Compound, Space group, Theory, Refractive index at long wavelengths, Electronic permittivity, Refractive index at 589 nm, Birefringence at long wavelengths, Birefringence at 589 nm, Onset of direct absorption at 1 per μm [eV]
Ag3 F8 Zn1, No. 8, r²SCAN shifted to the HSE06 gap, 2.13, 4.53, 2.82, 0.841, 1.664, 2.26
Cs3PuS3, P-1, r²SCAN+rVV10 shifted to the HSE06 gap, 1.85, 3.44, 1.92, 0.098, 0.139, 2.64